First-principles data

Compound; System; Method; Remark; Electronic energy change of the reaction, ΔE [eV]; Reaction free energy at 200 °C with each gas at 1 bar [eV]; Reaction free energy at 300 °C with each gas at 1 bar [eV]; Reaction free energy at 400 °C with each gas at 1 bar [eV]
reaction of one Nb(CH3O)5, 2 SiCl4 and 3/2 H2, all in the gas phase, to give one solid NbSi2 plus 5 gaseous HCHO and 8 gaseous HCl; -; RPBE//rev-vdW-DF2; this method missed its lab check, putting depositions too far uphill; 11.98; 5.22; 4.02; 2.82
the reaction Cu(acac)2(g) + Si2H6(g) → Cu(s) + 2 SiH3OC(CH3)(CHC(CH3)(O))(g); acac: acetylacetonate; RPBE//rev-vdW-DF2; this method missed its lab check, putting depositions too far uphill; -1.12; -1.05; -1.05; -1.04
reaction W((CH3)3CN)2(N(CH3)2)2(g) + 12 H2O(g) → W(s) + 12 CO(g) + 27 H2(g) + 2 N2(g); -; rev-vdW-DF2; this method missed its lab check, putting depositions too far uphill; 26.29; 3.03; -0.59; -4.26
reaction Ni(acac)2(g) + SiH4(g) → NiSi(s) + 2 Hacac(g) + H2(g); Hacac: acetylacetone (enol), acac: acetylacetonate; rev-vdW-DF2; this method missed its lab check, putting depositions too far uphill; -1.76; -2.44; -2.59; -2.74
the reaction Ir(CH2CHCH2)(CO)3(g) → Ir(s) + 3/2 C2H2(g) + 3 CO(g) + H2(g); -; r2SCAN+rVV10//rev-vdW-DF2; this method missed its lab check, putting depositions too far uphill; 5.68; 2.19; 1.56; 0.93
reaction CoCp(CO)2(g) + 5 O2(g) → Co(s) + 5 CO2(g) + 2 CO(g) + 5/2 H2(g); -; r2SCAN+rVV10//rev-vdW-DF2; this method missed its lab check, putting depositions too far uphill; -18.30; -20.68; -21.09; -21.52
the reaction Zr(CH3O)(MeCp)2(CH3)(g) + 2 SiH2Cl2(g) → ZrSi2(s) + MeCpH(g) + cyclo[C(CH2)CHCHCHCH](g) + 1/2 C2H4(g) + HCHO(g) + H2(g) + 4 HCl(g); MeCpH: 1-methylcyclopentadiene; r2SCAN+rVV10//rev-vdW-DF2; this method missed its lab check, putting depositions too far uphill; 8.28; 4.27; 3.54; 2.81
net deposition reaction 5Ti(C6H6)2(g) + 3Si2H6(g) = Ti5Si3(s) + 10C6H6(g) + 3H2(g) + 3SiH4(g); -; r2SCAN+rVV10//rev-vdW-DF2; this method missed its lab check, putting depositions too far uphill; -6.44; -11.08; -12.03; -12.96
reaction Ti(N(CH3)2)3Cp(g) + 2 SiH3CH3(g) → TiSi2(s) + 3 CH3NCH2(g) + 7/3 CH3CCH(g) + 16/3 H2(g); -; optB88-vdW//rev-vdW-DF2; this method missed its lab check, putting depositions too far uphill; 9.05; 3.03; 1.96; 0.89
reaction 2 MoCl4(g) + 8/3 (CH3)3CNH2(g) → Mo2N(s) + 8/3 CH3C(CH2)CH3(g) + 5/6 N2(g) + 8 HCl(g); -; rev-vdW-DF2; this method missed its lab check, putting depositions too far uphill; 3.89; -1.49; -2.40; -3.32
the reaction MoO2Cl2(g) + 9 SiH2I2(g) → MoSi2(s) + 2 SiI3OH(g) + 4 SiHI3(g) + SiCl2(g) + 6 H2(g); -; r2SCAN+rVV10//rev-vdW-DF2; this method missed its lab check, putting depositions too far uphill; -3.12; -4.28; -4.51; -4.77
reaction Rh(acac)3(g) + 69/4 O2(g) → Rh(s) + 15 CO2(g) + 21/2 H2O(g); acac: acetylacetonate; rev-vdW-DF2; this method missed its lab check, putting depositions too far uphill; -70.64; -75.08; -76.05; -77.01